crystal	space group	system	functional	remark	result	lab value
TiCu2Si	F-43m	-	SevenNet-0 (machine-learned potential)	-	elastic constant C11 126.3 GPa; elastic constant C12 127.1 GPa; elastic constant C44 -31.07 GPa	-
zinc-blende ZnS	F-43m	-1% uniaxial strain along [001]	r2SCAN	-	density 4.146 g/cm³; mean distance to the nearest neighbour 2.332 Å; shortest distance from S to its first shell of neighbours 2.332 Å; longest distance from S to its first shell of neighbours 2.332 Å; mean transverse strain 0.377 %	unstrained ZnS (cubic (-43m), F-43m): density 4.087 g/cm³ (single crystal)
orthorhombic SiS2	-	+3.6% shear strain between [100] and [010]	DSH	doubtful: differences from other cells or methods may come from unequal k-meshes, smearings or other settings	calculated band gap 4.7 eV	-
Sc2ZnAl	P4/mmm	-	PBEsol	-	bulk modulus 83 GPa	-